Calculations on substitutionally Ce-doped MgZnO<sub>2</sub> (Pmc21, 6.25% of Zn sites, 1.3×10²¹ cm⁻³) (ordered alloy, periodic array of neutral dopants, at the undoped r2SCAN lattice, no spin-orbit coupling) with HSE06 on r²SCAN geometries (remark: not checked against measurements) yield an impurity scattering potential for electrons (rms matrix element times cell volume) at q = 0.74 Å⁻¹ and 1.26 eV from the conduction band edge of 24 eV Å³. With DFT (r2SCAN), we obtain for tantalum-doped c-SrTiO<sub>3</sub> (Pm-3m) (Ta on 12.5% of Ti sites, 2.1×10²¹ Ta atoms per cm³) (periodic array of neutral dopants, at the undoped r2SCAN lattice, no spin-orbit coupling) (remark: not checked against measurements; forms that distort the whole host were lower) an impurity scattering potential for electrons (rms matrix element times cell volume) at q = 0.80 Å⁻¹ and 0.09 eV from the conduction band edge of 10 eV Å³.